Computed values

We ran LDA on HfSe₂ (space group I4̄2d) and found that its V/N is 29.1 Å^3/atom.
We ran PET-MAD-S 1.6 (machine-learned potential) on SrNa6F8 (space group R-3) and found that its ΔEf is -3.13 eV/atom.
When As₆BiPRu₄ (space group Cm) is calculated with LAK (remark: doubtful: it includes the strain energy of another functional's geometry), the mixing enthalpy with respect to Pm Ru₂As₃P and Pm Ru₂As₃Bi is 14.62 meV per atom.
We ran r2SCAN+rVV10 on CaLaNi2As2 (space group P-3m1) and found that its V/N is 19.7 Å^3/atom.
We ran vdW-DF-cx on In4Al3P2Sb5 (space group R3m) (on the lattice of In4Al3As2Sb5) and found that its calculated Eg is 0.00 eV.
When P₂SeY₃ (space group Immm) is calculated with r²SCAN, the ΘD (elastic) is 410.5 K.
We ran PBEsol+D3(BJ) on ordered ZnS₀.₂Se₀.₈ (space group I4̄) and found that its hole conductivity effective mass (directional harmonic mean) is 0.241 m₀.
We ran PBEsol on Hg₂MgSSe₂ (space group P3m1) (remark: without LO-TO splitting) and found that its maximum zone-center phonon frequency (no LO-TO splitting) is 347 cm⁻¹.
We ran HSE12s+SOC on LiSn2I5 (space group C2) (+1% uniaxial strain along [100]) and found that its calculated minimum direct band gap is 1.746 eV.
We ran HSE06 on InO₄P (space group Cmmm) (+1.8% shear strain between [010] and [100]) and found that its nearest-neighbor distance averaged over all atoms is 1.762 Å, its minimum distance from P to its nearest neighbors is 1.624 Å and its longest center-to-vertex distance in the P coordination polyhedron is 1.816 Å.
When Pd4Zn2CdSn (space group P4/mmm) is calculated with r2SCAN+SOC, the V/N is 15.7 Å^3/atom.
We ran rVV10 on Hf₂Se₂Te₄Zr (space group P3m1) (+1.6% uniaxial strain along [11-20]) and found that its V/N is 29.8 Å^3/atom.
We ran HSE06 on GeSi₄Sn (space group Cm) and found that its unit-cell parameter a is 13.24 Å, its unit-cell parameter b is 3.996 Å, its cell parameter along the c axis is 5.670 Å, its volumetric mass density is 3.719 g cm⁻³, its nearest-neighbor distance averaged over all atoms is 2.395 Å and its mean separation ⟨d⟩ between tin and its 4 closest neighbors is 2.585 Å.
When Al₂InPSb₂ (space group P3m1) is calculated with PET-MAD-S 1.6 (machine-learned potential), the minimum optical phonon frequency ω_min at the Γ point (imaginary modes negative) is 39.42 cm⁻¹, the directionally averaged lattice thermal conductivity κL at room temperature is 13.29 W m⁻¹ K⁻¹, the κL (⊥ c, 300 K) is 15.29 W m⁻¹ K⁻¹, the κL along the c axis at room temperature is 9.297 W m⁻¹ K⁻¹ and the directionally averaged lattice thermal conductivity at room temperature without isotope scattering is 13.41 W m⁻¹ K⁻¹.
When IrNbW₂ (space group Ama2) is calculated with PBEsol, the ΘD (elastic) is 365.8 K.
We ran PET-OMat-S (machine-learned potential) on As₄BeGe₂Hg (space group I4̄2m) and found that its ΔEf is -0.04 eV/atom.